Calculations on the (110) face of barium aluminum niobate (Ba$_{2}$AlNbO$_{6}$) (Fm$\bar{3}$m) with r2SCAN yield a γ$_{surf}$ of 1.1 J/m^2. Calculations on the (210) surface of K2IrTaO6 (Fm-3m) with r2SCAN yield a γ$_{surf}$ of 1.2 J/m^2. Calculations on the (211) face of bismuth telluride iodide (BiTeI) (F$\bar{4}$3m) with r2SCAN+rVV10 (remark: may be polar) yield a γ$_{surf}$ of 0.3 J/m^2. With r2SCAN, we obtain for the (0001) face of Sc$_{6}$Sb$_{2}$SeBr$_{6}$ (P$\bar{3}$1m) a γ$_{surf}$ of 0.0 J/m^2.